First-principles data

* amorphous InGaZnO4 surface at a coverage of 6.9 OH per nm², N atom (in C4H13N2OSn; bonded to 2 C and Sn, and to Ga of the surface) of the adsorbed product of the step O-Sn(NMe2)3* + H2O → O-Sn(NMe2)2(OH)* + HNMe2 (earlier: Sn(NMe2)4 binds at O-H and loses NMe2 as HNMe2), 0.86 nm⁻² coverage: r2SCAN ΔSCF on r2SCAN+rVV10 geometries (remark: not checked against measurements; one small patch, and a learned potential made the glass; the surface is metastable, as it has a lower form; the product may have lower forms) N 1s XPS peak shift in binding energy, referenced to the N site bonded to 2 C and Sn in the gas-phase TDMASn precursor -0.05 eV, N 1s core-level shift in the initial-state approximation, referenced to N bonded to 2 C and Sn in gaseous tetrakis(dimethylamino)tin 0.93 eV, ΔEFS, final-state part of the N 1s CLS referenced to N bound to 2 C and Sn in gaseous Sn(N(CH3)2)4 -0.98 eV
* nitrogen dangling bond with three Ga neighbours plus an added F atom, near the interface of an Al2O3 on GaN(0001) stack, depth 1.2 Å in the GaN, N-polar (000-1) face against Al2O3, interface 2: DFT-HSE06 (remark: one site in one model; shallow levels aren't counted; a lower structure may be missing; the passivant doesn't stay bonded at the defect; the defect moves or rebonds away from this site; its depth differs with its charge) lowest-energy charge state with the Fermi level at the GaN valence band edge 0.00 e, stable charge state at the CBM of GaN -2 e
* (NH2 + H)/Si(100)-(2×1) (one pair per dimer, all NH2 on one side of the row), O atom (bonded to 2 Si of the surface; O-surface Si 1.63 to 1.71 Å) of reacted RuO4 (split into ORu (on Si) and 3 × O (on Si)), 0.85 nm⁻² coverage: PBEsol ΔSCF on r2SCAN+rVV10 geometries (remark: its lab check passed, but had no case like this; other products may be lower) O 1s binding energy (referenced to the vacuum level of the adsorbate-free surface, calibrated to one measured line) 535.04 eV
* Zr at the Σ13 (510)[001] STGB in bcc Mo, Mo substitutional site, 1.3 Å off the boundary plane, 1 solute/0.76 nm²: DFT-r2SCAN (remark: this method missed its lab check) E_seg vs. substitutional solute in bulk Mo (E_seg < 0: segregation favored) 0.04 eV
* clean (001) face of TiSi2 in the C54 structure, surface Si atom (bonded to 3 Si and 4 Ti, and to Al of the adsorbate; 0.5 Å below the adsorbate-free surface's top heavy atom) beside reacted AlMeCl2 (inserted into a surface bond), 0.64 nm⁻² coverage: r2SCAN ΔSCF on r2SCAN+rVV10 geometries (remark: its lab check passed, but had no case like this; the thin slab distorts; the surface is metastable, as it has a lower form; other products may be lower) BE(Si 2p3/2) relative to the Fermi edge with single-line experimental calibration 99.04 eV, Si 2p3/2 binding energy shift relative to the substrate peak 0.07 eV, initial-state contribution to the substrate-referenced silicon 2p3/2 binding-energy shift -0.05 eV, Si 2p3/2 core-level shift from the substrate line (final-state part only) 0.12 eV
* hydroxylated α-cristobalite SiO2(101) (single silanols, 4.9 OH/nm²), band of the antisymmetric C-H stretch of CH3 bonded to N (the lower in wavenumber of 2 such; 6 modes per cell) at the reacting site after the step Ge-O-H* + Hf(NMe2)4 → Ge-O-Hf(NMe2)3* + HNMe2 (earlier: GeCl4 binds at O-H and loses Cl as HCl, then H2O replaces the grafted group's Cl with OH, releasing HCl (three times)), A_cell = 1.6 nm²: rev-vdW-DF2 (remark: the product may have lower forms) bond length averaged over the stretching bonds 1.110 Å
* non-polar orthorhombic (Pbcn) HfO2 with Ca on 3.12% of the cation sites, compensating vacancies on 1.56% of the O sites and uncompensated vacancies on 3.12% of the O sites, unstressed, disorder represented by a single Hf31CaO61 quasirandom cell: HSE06 on r2SCAN+rVV10 geometries (remark: not checked against measurements) highest occupied state relative to that of the ferroelectric Pca2_1 phase (anion alignment) 0.32 eV, conduction band edge relative to that of the polar Pca21 phase, with levels aligned at the anions -0.35 eV
* C vacancy near the SiO2/SiC (4H) interface on the polar faces, structure model 3, in 4H-SiC at a depth of 1.2 Å from its Si-face (0001) interface with SiO2 (no. 1), 4 Si in the site's first shell: DFT-HSE06 (remark: one site in one model; the defect moves or rebonds away from this site) net spin moment of the cell at charge +1 1 μ_B, closest Si–Si distance across the vacancy at charge +1 3.24 Å, largest atomic Hirshfeld spin population, on Si, charge state +1 0.43 μ_B
* amorphous In-Ga oxide (In:Ga = 1:1), H atom (of a hydroxyl; nearest O at 0.972 and 2.08 Å; its O has In at 2.17 Å (which has 6 O), In at 2.40 Å (5 O), In at 2.47 Å (6 O)) at an O vacancy holding two H (charge +2; as one H on metal and a hydroxyl; the missing O was bonded to 2 In and 1 Ga; nearest metals Ga at 1.8 Å, In at 2.3 Å, In at 2.9 Å, In at 3.7 Å and Ga at 3.7 Å): DFT-r2SCAN (remark: such values missed their lab check, which had only other elements; a learned potential made the glass) NQCC C_Q for ²H 0.277 MHz, asymmetry parameter of the nuclear quadrupole interaction 0.03
* attack of aqueous OH⁻, accompanied by N(CH3)4⁺, that breaks the Ge–Ge bond of the Ge cluster model Ge(GeH3)2(OH)-GeH3, adduct-free direct pathway, 1 M etchant as a preformed complex, 3 added explicit waters: PBE0-D3(BJ)/SMD//B3LYP-D4 (remark: this method missed its lab check; no saddle was found, so a constrained structure stands in for it) Gibbs free energy change from the isolated reactants to the first transition state, where the germanium–oxygen bond forms and the germanium–germanium bond breaks, at 25 °C 73.1 kJ/mol
* Si vacancy with 2 added H near the amorphous SiO2/amorphous InGaZnO4 interface, in the amorphous SiO2, 1.8 Å away from interface 1: DFT-HSE06 (remark: one site in one model) net spin moment of the cell at charge +2 2 μ_B, largest atomic Hirshfeld spin population, on O, charge state +2 0.98 μ_B
* monoclinic HfO2(001) hydroxylated to 7.6 bridged OH groups/nm², N atom (in C11H24HfN3; bonded to H, 2 C and Hf; donating an H bond to O) of reacted HfCp(NMe2)3 (turned into C11H24HfN3 (with H from the slab, on Hf and O)), 0.95 nm⁻² coverage: r2SCAN ΔSCF on r2SCAN+rVV10 geometries (remark: its lab check passed, but had no case like this; other products may be lower) N 1s binding energy (referenced to the vacuum level of the adsorbate-free surface, calibrated to one measured line) 404.94 eV